DFT results

Within r2SCAN+rVV10 with PBEsol's Born charges and ε∞, TiO2:La (rutile, 2 La_Ti + 1 V_O in 8 f.u.) (lowest arrangement found, (001) film at 0% biaxial strain, space group P1, the ideal rutile cell's axes a ≤ b, single domain at 0 K and fixed strain) (remark: this method missed its lab check; the rutile cell is partly reconstructed; undoped rutile TiO2 comes out much too soft) is found to have a mean static permittivity of 23.8, a static permittivity normal to the film of 25.0, a static permittivity along a of 22.7, a static permittivity along b of 23.4 and a static permittivity along c of 25.2.

Within r2SCAN+rVV10, the reaction [C6H5N]H* + Hf(NMe2)4 → [C6H5N]Hf(NMe2)3* + HNMe2 (Hf(NMe2)4 = tetrakis(dimethylamido)hafnium) at a full inhibitor layer of aniline (bound by aniline + OH* → C6H6N* + H2O; 2.3 per nm²), less one molecule per cell, on hydroxylated monoclinic ZrO2 (-111) surface with a bridging OH density of 4.5 nm⁻² (1.33 nm² cell) is found to have a Bader charge of the reacting H atom at the transition state of 0.44 e and a Bader charge of the reacting Hf atom at the transition state of 2.55 e.

Within transition-state theory on r2SCAN+rVV10, the reaction HfCp(NMe2)3 → Hf(C5H5)(NMe2)2* + NMe2* (HfCp(NMe2)3 = (cyclopentadienyl)tris(dimethylamido)hafnium) at a full inhibitor layer of ethanethiol (bound by EtSH → C2H5S* + ½ H2; 6.3 per nm²) on Ru (0001), bare (1.57 nm² cell, gas at 10 Pa) (remark: not checked against measurements; from a constrained structure, not a true saddle; the final products' energy is unknown; with estimated vibrations) is found to have a log10 of the net rate per site in s⁻¹, ignoring competing reactions (150 °C) of -67.8, a log10 of the net rate per site in s⁻¹, ignoring competing reactions (250 °C) of -56.2 and a log10 of the net rate per site in s⁻¹, ignoring competing reactions (350 °C) of -48.3.

Within rev-vdW-DF2, a single substitutional Br impurity in the surface plane of Mo(111) (Br relaxes off the site) (remark: this method missed its lab check on pure metals; metastable, as the impurity lies lower away from the site) is found to have a substitution energy (Br taken from gaseous HBr minus ½ H2, Mo returned to solid Mo) of -1.65 eV and a segregation energy (from the like site 5.2 Å deep, negative if this site is favored) of -5.38 eV.

Within HSE06 on r2SCAN geometries, an O atom (bonded to 3 In; 3.86 Å from the defect) at an O vacancy holding one H (charge -1; as H on metal; the missing O was bonded to 3 In; nearest metals In at 1.4 Å, In at 1.9 Å, In at 2.3 Å, In at 3.1 Å and In at 3.8 Å) in glassy In2O3 (remark: such values missed their lab check; a learned potential made the glass; metals trap two of the electrons, and in HSE06 such forms are almost never as stable as charge +1) is found to have a quadrupole coupling C_Q of ¹⁷O of 4.30 MHz.

Interstitial H next to interstitial H in theta-Al2O3 (C2/m) (charge 0, Cs symmetry, local vibrational mode: the 2nd highest of 5, mainly a rattling of the whole H2 molecule) was studied in r2SCAN meta-GGA, where its harmonic wavenumber equals 1290 cm-1.

Within r2SCAN meta-GGA, the (-203) twin boundary in β-Ga2O3 (remark: not checked against measurements; may depend on the cell's size) is found to have a work of separation to the crystal's plain, relaxed faces of 1.92 J/m².

The reaction La-O + NH3 → La-NH2 + H-O of one molecule with one La-O bond in LaAlO3 with an amorphous structure (at one 2.37 Å bond picked for a low product, with the attacked La bonded to 6 O, and the leaving O to 4 La at angles of 96°, 115° and 138° to the bond, with the molecule beside it, before it reacts) was studied in r2SCAN+rVV10 (remark: a learned potential made the glass; other bonds change too), where its Bader charge of the attacked La equals 2.11 e, its Bader charge of the leaving O equals -1.38 e, its Bader charge of the molecule's N equals -1.47 e and its Bader charge of the transferred H equals 0.44 e.

Interstitial nitrogen (N_i) in InGaZnO4 (P2/m) (Ga and Zn ordered in rows, charge +2, spin 1/2, about Cs symmetry, nucleus: Ga with 5 O at 1.83 to 2.09 Å, 2.47 Å from the atom with the most spin) was studied in DD-PBE0 on HSE06 geometries (remark: the isotropic part lacks core polarization), where its isotropic ⁶⁹Ga hyperfine coupling a equals -19.0 MHz and its axial ⁶⁹Ga hyperfine coupling b (A∥ = a + 2b) equals -0.59 MHz.

A Ga atom (neighbours O at 1.85, 1.90 and 1.92 Å; H at 1.57 Å; nearest metal Ga at 2.94 Å; 1.57 Å from the defect) at an O vacancy holding one H (charge 0; as H on metal; the missing O was bonded to 1 Ga and 3 Zn; nearest metals Ga at 1.9 Å, Zn at 2.4 Å, Zn at 2.6 Å, Ga at 2.8 Å and Zn at 2.9 Å) in amorphous Ga-Zn oxide (Ga:Zn = 1:1) was studied in LAK on r2SCAN geometries (remark: not checked against measurements; a learned potential made the glass; the isotropic part lacks core polarization; this form is never the stable one in HSE06), where its isotropic ⁶⁹Ga hyperfine coupling equals 54.9 MHz, its principal ⁶⁹Ga hyperfine value (smallest in size) equals 51.0 MHz, its principal ⁶⁹Ga hyperfine value (middle in size) equals 51.3 MHz and its principal ⁶⁹Ga hyperfine value (largest in size) equals 62.4 MHz.

the removal of one chlorine atom from an isolated SnCl(NH2)2 molecule to leave Sn(NH2)2 was studied in PBE0-D3(BJ)//ωB97X-D3(BJ) (remark: not checked against measurements), where its bond dissociation energy at 0 K equals 2.18 eV.

initially bare Cu(110), after adsorbing 2.8 F per nm² (0.72 nm² cell) was studied in r2SCAN+rVV10 (remark: from a provisional projection), where its mean F-Cu ICOHP (added F bonded to 2 Cu) equals -1.62 eV and its mean F-Cu bond order ICOBI (added F bonded to 2 Cu) equals 0.17.

Within PBE0-D3(BJ)//ωB97X-D3(BJ), the removal of one chlorine atom from an isolated RuClBr molecule to leave RuBr (remark: not checked against measurements) is found to have a bond dissociation energy at 0 K of 3.91 eV.

Interstitial aluminum (Al_i) in beta-MoSi2 (P6_222) was studied in DD-RSH-CAM (remark: a further charge may be stable; a charge may not be stable; a lower state may be missing; the guest may have taken a host atom's site; this method missed its lab check), where its highest stable charge equals 3 e.

Interstitial hydrogen neighboring interstitial hydrogen (H_i–H_i) in cubic diamond (C) (charge 0, atom: C with 1 H at 1.02 Å and 3 C at 1.50 Å, 1.0 Å from the defect) was studied in r2SCAN ΔSCF (remark: such values missed their lab check), where its initial-state part of the C 1s shift (relative to the perfect crystal) equals -1.50 eV and its final-state (screening) part of the C 1s shift (relative to the perfect crystal) equals 0.09 eV.

Within HISS + transition-state theory with a kT/h prefactor, oxygen vacancy (V_O) close to the interface between amorphous Al2O3 and amorphous InGaZnO4 (0.7 Å into the amorphous InGaZnO4 from interface 2, total charge +1, reaction: H in the O vacancy → the vacancy + H on a nearby anion) (remark: one path at one site in one model; may include a change elsewhere in the stack; not checked against measurements) is found to have a log10 of the zero-point-corrected forward rate per second (at 125 °C) of -12.7, a log10 of the zero-point-corrected forward rate per second (at 400 °C) of -2.0, a log10 of the zero-point-corrected reverse rate per second (at 125 °C) of 1.7 and a log10 of the zero-point-corrected reverse rate per second (at 400 °C) of 6.5.

an intermediate formed when MoF5 undergoes gas-phase ligand exchange with Al(CH3)2Cl to yield MoClF4 and Al(CH3)2F (doublet, with both the old and the new bonds) was studied in PBE0-D3(BJ)//ωB97X-D3(BJ) (ωB97X-V for some structures) (remark: not checked against measurements), where its enthalpy at 298 K relative to the separated reactants equals -141.8 kJ/mol.

Within transition-state theory on r2SCAN+rVV10, the reaction W(CO)6 → W(CO)5* + CO (neutral ligand's displacement) on low-cristobalite SiO2(101) with 4.9 single silanol groups per square nanometre (1.63 nm² cell) (remark: not checked against measurements) is found to have a log10 of the rate constant of crossing the barrier in s⁻¹ (from the adsorbed state, 300 °C) of -0.4 and a log10 of the rate constant of crossing the barrier in s⁻¹ (from the adsorbed state, 400 °C) of 1.6.

the protonolysis reaction Zn(CH3)2(g) + CH3OH(g) → Zn(CH3O)(CH3)(g) + CH4(g) was studied in CCSD(T)//ωB97X-D3(BJ), where its reaction enthalpy at 298 K equals -58.3 kJ/mol.

Within LAK with a full core hole on r2SCAN geometries, the mean spectrum of 8 random O atoms in a-InGaZnO (In:Ga:Zn = 2:2:1) (defect-free, quenched sample 4, 1 eV broadening, energy scale calibrated to ZnO's measured peak) (remark: such values missed their lab check; a learned potential made the glass) is found to have an onset of the O K-edge absorption (where the cross-section reaches 0.25 Mb) of 531.69 eV, a centroid of the O K-edge absorption (over 528 to 548 eV) of 538.54 eV and a peak energy of the O K-edge absorption (the only peak) of 534.4 eV.

Within DFT (PBEsol), Ni3Sb (Pmmn) (with the a axis shorter than b) (remark: not checked against measurements) is found to have an electron-phonon coupling constant λ of 0.207, a transport electron-phonon coupling constant λ_tr (along a) of 0.241, a transport electron-phonon coupling constant λ_tr (along b) of 0.225, a transport electron-phonon coupling constant λ_tr (along c) of 0.236 and a logarithmic average phonon energy ω_log of 16.7 meV.

Within r2SCAN with HSE06 band edges, interstitial Al in α-Si3N4 (P31c) (remark: a lower state may be missing; an unsure finite-size correction; the host's gap may be too narrow) is found to have a transition level above valence band (+3/+2) of 1.90 eV and a transition level below conduction band (+3/+2) of 4.24 eV.

Within CCSD(T)//ωB97X-D3(BJ), the gas-phase dissociative ionization e⁻ + GaCl(NMe2) → Ga(NMe2)⁺ + Cl + 2 e⁻ (remark: not checked against measurements) is found to have a thermochemical threshold energy at 0 K of 9.95 eV.

The reaction Mo(NtBu)2(NMe2)2 → Mo(NtBu)2(NMe2)* + NMe2* (Mo(NtBu)2(NMe2)2 = bis(tert-butylimido)bis(dimethylamido)molybdenum) at a full inhibitor layer of ethanol (bound by EtOH → C2H5O* + ½ H2; 6.7 per nm²), less one molecule per cell, on W (110), bare (1.48 nm² cell) was studied in r2SCAN+rVV10 (remark: its electronic state is in doubt; the reference layer relaxed to a lower form), where its reacting Mo-N distance at the transition state equals 2.83 Å and its reacting N-W distance at the transition state equals 2.28 Å.